According to hybrid DFT (HSE06), Sc₃NiZn₂ (P-3m1) (under 9 GPa pressure) has an electronic DOS in a window of about ±0.2 eV centered on the Fermi energy of 0.450 states/eV per atom. At the HISS level, HfAgSi₂ (P4/nmm) shows a C44 of 87.43 GPa, a VRH Poisson's ratio of 0.249, an isotropic aggregate VP of 5.294 km s⁻¹, a shear sound speed (polycrystalline) of 3.062 km s⁻¹ and a Debye temperature ΘD from the average sound velocity of 397.1 K. At the CHGNet 0.3.0 (machine-learned potential) level, CoMn (P3m1) (-2.4% isotropic strain within the (10-10) plane) shows an E(ε) − E(0) of 10.94 meV atom⁻¹ and a mean in-plane stress σ∥ (positive = tensile) of -6.819 GPa. According to DFT (r2SCAN), MnFe₂CoNi (Fmm2) has a magnetization M of 1.8 μB/atom. At the vdW-DF2 level, Ca4Ga3Ge (Pmm2) shows an electronic DOS in a window of about ±0.2 eV centered on the Fermi energy of 0.636 states/eV per atom. At the rVV10 level, C₁₀H₁₂N₄O₅Te (P1) (remark: doubtful) shows a directional harmonic mean hole mass ⟨1/mh*⟩⁻¹ of 3.811 m_e. At the DFT (r2SCAN) level, InGa₆P₃As₄ (R3m) (+2% isotropic strain within the (0001) plane) shows a directional harmonic mean hole mass ⟨1/mh*⟩⁻¹ of 0.154 m_e, an E(ε) − E(0) of 9.158 meV atom⁻¹ and a mean in-plane stress σ∥ (positive = tensile) of 3.227 GPa. At the AM05 level, CsO₃Cl (R3m) shows a me* of 1.45 m_e.